Formula & System & Method & Remark & Migration barrier (within the (0 0 1) plane) [eV] \\
\hline
BN & Zn migration by the interstitial mechanism, hexagonal, charge +2 & r²SCAN & this method missed its lab check & 0.31 \\